Computed values

We ran r2SCAN on the (100) surface of NbCoB2 (space group Pnma) (ending in half a plane of Co over Nb, B, B, B, B, Nb, 2 Co and Nb) and found that its E_surf is 3.29 J/m2. When a F_{Se} center in barium triselenide (space group P4̄2₁m) (Wyckoff position 4e (0.19, 0.69, 0.48), at the chemical potential limit most favorable to the defect) is calculated with r2SCAN+rVV10 with HSE06 band edges, the formation energy at the VBM for charge state +1 is 1.12 eV, the formation energy at the VBM for charge state 0 is 1.56 eV and the formation energy at the VBM for charge state -1 is 2.28 eV. We ran r2SCAN+rVV10 on ordered Mg₀.₅Zn₀.₅Se(011̄8) surface (space group R3m) (top layer MgZnSe₂, then MgZnSe₂, from the bulk band edges) and found that its ionization energy is 6.24 eV. When Sr on Ag's site in MgAgSb (space group I-4c2) (site 8e at 0.28 0.28 0.25) is calculated with r2SCAN with HSE06 band edges (remark: further charges may be stable), the (+/0) charge transition level above the VBM is 0.29 eV and the (+/0) charge transition level below the CBM is 0.00 eV. We ran r2SCAN on B and Ni on each other's sites in YNi2B2C (space group I4/mmm) (charge: 0) and found that its site-exchange energy for two neighboring atoms is 2.37 eV. When Y₂NiIr₄Si₃(112) surface (space group P4̄m2) (top layer IrSi, then Y₂NiIr₂Si) is calculated with r2SCAN, the direction-averaged surface stress (tensile positive) is 2.9 N/m. We ran r2SCAN with HSE06 band edges on a S_{Al} center in chalcopyrite silver aluminum sulfide (under the most favorable growth conditions for the defect) and found that its formation energy (EF = Eg/2) is 2.30 eV. We ran HSE06 on Rb₈ZrMo₆O₂₄(010) surface (space group C2/m) (top layer 2 O, then Rb₂O₂, from the bulk band edges) and found that its E_vac − E_CBM is 2.54 eV. When a V_{O} center in α-neodymium metaborate (8f (0.11, 0.11, 0.71)) is calculated with r2SCAN with HSE06 band edges, the unpaired electron number in the q = +2 state is 0.00, the unpaired electron number in the q = 0 state is 0.00, the unpaired electron number in the q = -1 state is 1 and the unpaired electron number in the q = -2 state is 0.00. When a neutral Ti vacancy in InTi4N3 (space group P63/mmc) (site 4e at 0 0 0.15, Ti-rich) is calculated with r2SCAN, the E_f (unrelaxed) is 3.54 eV and the total moment difference (final − initial) is 0.0 Bohr magnetons. When BiAlO₃ (space group R3̄) is calculated with r2SCAN+rVV10, the calculated smallest direct gap including spin–orbit coupling (SOC) is 3.57 eV. We ran r2SCAN on a configurationally random alloy of In₀.₈₇₅Rh₀.₁₂₅N (space group P6₃mc) and found that its atomic volume is 15.3 Å³ per atom. When Mg₂TiRh₅B₂(110) surface (space group P4/mbm) (top layer half a plane of Rh, then B) is calculated with r2SCAN, the work function is 4.34 eV. When a Ga_{Lu} center in Lu₃Ga₅O₁₂ garnet is calculated with DD-RSH-CAM, the (2+/+) charge transition level above the VBM is 1.25 eV, the (2+/+) charge transition level below the CBM is 5.40 eV, the (+/0) charge transition level above the VBM is 1.82 eV, the (+/0) charge transition level below the CBM is 4.83 eV, the (0/2-) charge transition level above the VBM is 5.74 eV and the (0/2-) charge transition level below the CBM is 0.91 eV. When Rb₂In₃(110) surface (space group I4/mmm) (top layer In, then RbIn, from the bulk band edges) is calculated with r2SCAN, the E_vac − E_CBM is 2.97 eV. We ran HSE06 on a Seᵢ center in Cd₃Se₂S (space group Cc) and found that its (2+/+) charge transition level above the VBM is 0.14 eV, its (2+/+) charge transition level below the CBM is 1.55 eV, its (+/0) charge transition level above the VBM is 0.50 eV and its (+/0) charge transition level below the CBM is 1.19 eV. When the (C_{N} + Sc_{Al}) complex in wurtzite aluminum nitride (space group P6₃mc) is calculated with PBE0 (remark: C_N–Sc_Al(+4) may not be converged), the (4+/3+) charge transition level above the VBM is 0.65 eV. We ran r2SCAN+rVV10 with HSE06 band edges on a N_{Te} center in Ga₄GeSb₂Te (space group I4̄2m) (under the most favorable growth conditions for the defect) and found that its formation energy at the VBM for charge state 0 is 2.76 eV and its formation energy at the VBM for charge state -1 is 2.77 eV. When a Mg_{Ga} center in Zn₃InGaO₆ (space group R3m) is calculated with r2SCAN with HSE06 band edges (remark: further charges may be stable), the unpaired electron number in the q = 0 state is 1 and the unpaired electron number in the q = -1 state is 0.00. When C on N's site in orthorhombic MgGeN2 (space group Pna21) (site 4a at 0.1 0.14 0.41) is calculated with r2SCAN with HSE06 band edges, the emission bandwidth at 300 K for electron capture by a center of charge 0 is 0.50 eV. As measured, MgO (Fm-3m) has an electron affinity of 1.2 eV. When the (210) surface of MgO (space group Fm-3m) (ending in half a plane of MgO over MgO, from the bulk band edges) is calculated with HSE06, the E_vac − E_CBM is -0.30 eV. When a Pb_{C} center in 4H-silicon carbide (2b position, fractional coordinates 1/3, 2/3, 0.44) is calculated with HSE06, the emission bandwidth at 300 K for electron capture by a center of charge +1 is 0.45 eV. We ran r2SCAN on a V_{Co}⁰ center in Hf₃Co₈Cu (space group R3m) (9b site (0.17, 0.83, 0.9), under Co-rich conditions) and found that its E_f (unrelaxed) is 1.78 eV and its total moment difference (final − initial) is -0.7 Bohr magnetons. When a Li_{Ca} center in calcium selenogallate (space group Fddd) (16g (0.12, 0.12, 0.37), in the defect's most favourable growth limit) is calculated with r2SCAN with HSE06 band edges (remark: further charges may be stable), the formation energy (EF = Eg/2) is 0.26 eV. We ran r2SCAN+rVV10 on NbVCTe₂ (space group P3m1) and found that its exfoliation energy is 26.4 meV/Å², its energy per atom required to isolate a layer from the bulk is 51 meV atom⁻¹, its Fermi-level DOS of the isolated layer is 0.24 per eV per atom, its band overlap energy of an isolated layer is 0.32 eV and its electrostatic potential step across the monolayer is 0.10 eV. We ran r2SCAN on MgZn₂N₂(101̄1) surface (space group P3̄m1) (top layer Zn, then N) and found that its direction-averaged surface stress (tensile positive) is 5.9 N/m. When a Hᵢ center in Tm₃B₅O₁₂ (space group Pmna) is calculated with HSE06 (remark: 4f levels left out), the (+/-) charge transition level above the VBM is 5.09 eV and the (+/-) charge transition level below the CBM is 2.08 eV. When C₅H₄N₂O₅Pb(101̄) surface (space group P2₁/c) (top layer H (out of CHN), then half a plane of Pb₂H₂O₂, CN (out of CHN) and H₂O₂) is calculated with r2SCAN+rVV10, the displacement of surface hydrogen atoms away from the middle of the slab is 0.12 Å. We ran r2SCAN with HSE06 band edges on a P_{Ga} center in ZB gallium arsenide (under the most favorable growth conditions for the defect) and found that its formation energy (EF = Eg/2) is 1.91 eV. When a Hᵢ center in full-Heusler Fe₂TiSi (under the most favorable growth conditions for the defect) is calculated with r2SCAN with HSE06 band edges, the formation energy at the VBM for charge state +1 is 1.09 eV and the formation energy at the VBM for charge state 0 is 3.02 eV. When an Ag_{Cd} center in Ag₂CdO₄ (space group I4₁/a) is calculated with r2SCAN with HSE06 band edges, the unpaired electron number in the q = +1 state is 0.00, the unpaired electron number in the q = 0 state is 1 and the unpaired electron number in the q = -1 state is 0.00. We ran r2SCAN on the (0001) surface of Ti2PdC (space group P63/mmc) (ending in Pd over Ti) and found that its work function is 4.04 eV.